First-principles data

We ran r2SCAN on Sc4Ag3Sn in No. 123 and found that its ω_p is 3.05 eV, its RMS Fermi velocity is 3.07 ×10⁵ m/s, its figure of merit ρ_0λ is 17.8 ×10⁻¹⁶ Ω m², its ħω_p,min is 3.00 eV, its ħω_p (max) is 3.16 eV and its ρ × λ (best axis) is 17.3 ×10⁻¹⁶ Ω m².
When ScRuP in Pnma is calculated with r2SCAN, the ω_p is 2.30 eV, the RMS Fermi velocity is 3.01 ×10⁵ m/s, the figure of merit ρ_0λ is 28.6 ×10⁻¹⁶ Ω m², the ħω_p,min is 2.04 eV, the ħω_p (max) is 2.59 eV and the ρ × λ (best axis) is 23.1 ×10⁻¹⁶ Ω m².
We ran r2SCAN on ScRh4CuAl2 in P4/mmm and found that its ω_p is 4.01 eV, its RMS Fermi velocity is 4.80 ×10⁵ m/s, its figure of merit ρ_0λ is 15.7 ×10⁻¹⁶ Ω m², its ħω_p,min is 3.75 eV, its ħω_p (max) is 4.13 eV and its ρ × λ (best axis) is 14.9 ×10⁻¹⁶ Ω m².
When Y3Se4 in No. 12 is calculated with r2SCAN+rVV10, the ω_p is 3.22 eV, the RMS Fermi velocity is 6.24 ×10⁵ m/s, the figure of merit ρ_0λ is 30.4 ×10⁻¹⁶ Ω m², the ħω_p,min is 2.79 eV, the ħω_p (max) is 3.77 eV and the ρ × λ (best axis) is 22.3 ×10⁻¹⁶ Ω m².
When FeIr6Zn in No. 123 is calculated with r2SCAN, the ω_p is 4.57 eV, the RMS Fermi velocity is 3.72 ×10⁵ m/s, the figure of merit ρ_0λ is 10.2 ×10⁻¹⁶ Ω m², the ħω_p,min is 4.55 eV, the ħω_p (max) is 4.63 eV and the ρ × λ (best axis) is 9.77 ×10⁻¹⁶ Ω m².
We ran r2SCAN on AgRhO3 in No. 51 and found that its ω_p is 2.36 eV, its RMS Fermi velocity is 2.10 ×10⁵ m/s, its figure of merit ρ_0λ is 20.8 ×10⁻¹⁶ Ω m², its ħω_p,min is 1.37 eV, its ħω_p (max) is 3.47 eV and its ρ × λ (best axis) is 10.6 ×10⁻¹⁶ Ω m².
When La2Co4AlGe3 in No. 115 is calculated with r2SCAN, the ω_p is 1.90 eV, the RMS Fermi velocity is 1.90 ×10⁵ m/s, the figure of merit ρ_0λ is 28.7 ×10⁻¹⁶ Ω m², the ħω_p,min is 1.56 eV, the ħω_p (max) is 2.04 eV and the ρ × λ (best axis) is 25.6 ×10⁻¹⁶ Ω m².
When Ag3TeSe in No. 155 is calculated with r2SCAN, the ω_p is 0.67 eV, the RMS Fermi velocity is 1.64 ×10⁵ m/s, the figure of merit ρ_0λ is 206 ×10⁻¹⁶ Ω m², the ħω_p,min is 0.48 eV, the ħω_p (max) is 0.94 eV and the ρ × λ (best axis) is 123 ×10⁻¹⁶ Ω m².
We ran r2SCAN on UPTe in No. 139 and found that its ω_p is 2.17 eV, its RMS Fermi velocity is 3.90 ×10⁵ m/s, its figure of merit ρ_0λ is 43.8 ×10⁻¹⁶ Ω m², its ħω_p,min is 1.02 eV, its ħω_p (max) is 2.56 eV and its ρ × λ (best axis) is 31.4 ×10⁻¹⁶ Ω m².
When Sc3Sb2Se in No. 71 is calculated with r2SCAN, the ω_p is 3.63 eV, the RMS Fermi velocity is 5.82 ×10⁵ m/s, the figure of merit ρ_0λ is 22.2 ×10⁻¹⁶ Ω m², the ħω_p,min is 3.53 eV, the ħω_p (max) is 3.81 eV and the ρ × λ (best axis) is 21.0 ×10⁻¹⁶ Ω m².
We ran r2SCAN on YPtSi2 in No. 71 and found that its ω_p is 3.16 eV, its RMS Fermi velocity is 5.65 ×10⁵ m/s, its figure of merit ρ_0λ is 29.6 ×10⁻¹⁶ Ω m², its ħω_p,min is 2.27 eV, its ħω_p (max) is 4.02 eV and its ρ × λ (best axis) is 19.0 ×10⁻¹⁶ Ω m².
When YScRh2 in P4/mmm is calculated with r2SCAN, the ω_p is 4.48 eV, the RMS Fermi velocity is 6.16 ×10⁵ m/s, the figure of merit ρ_0λ is 16.5 ×10⁻¹⁶ Ω m², the ħω_p,min is 4.31 eV, the ħω_p (max) is 4.81 eV and the ρ × λ (best axis) is 14.5 ×10⁻¹⁶ Ω m².
When Ta2V3Rh in No. 194 is calculated with r2SCAN, the ω_p is 3.18 eV, the RMS Fermi velocity is 2.62 ×10⁵ m/s, the figure of merit ρ_0λ is 14.2 ×10⁻¹⁶ Ω m², the ħω_p,min is 2.54 eV, the ħω_p (max) is 4.17 eV and the ρ × λ (best axis) is 8.40 ×10⁻¹⁶ Ω m².
We ran r2SCAN on V6RuGa in Pm-3 and found that its ω_p is 3.31 eV, its RMS Fermi velocity is 2.59 ×10⁵ m/s and its figure of merit ρ_0λ is 12.2 ×10⁻¹⁶ Ω m².
We ran r2SCAN on V3MnFe in C2/m and found that its ω_p is 4.38 eV, its RMS Fermi velocity is 3.33 ×10⁵ m/s, its figure of merit ρ_0λ is 10.5 ×10⁻¹⁶ Ω m², its ħω_p,min is 4.33 eV, its ħω_p (max) is 4.46 eV and its ρ × λ (best axis) is 9.97 ×10⁻¹⁶ Ω m².
We ran r2SCAN on La4IrAg3 in P4/mmm and found that its ω_p is 3.91 eV, its RMS Fermi velocity is 4.32 ×10⁵ m/s, its figure of merit ρ_0λ is 15.0 ×10⁻¹⁶ Ω m², its ħω_p,min is 3.56 eV, its ħω_p (max) is 4.07 eV and its ρ × λ (best axis) is 13.8 ×10⁻¹⁶ Ω m².